{"compound": "Bi5TlB10O24", "space_group": "Pc, #7", "method": "HSE06+D3", "volume [Å³/atom]": 11}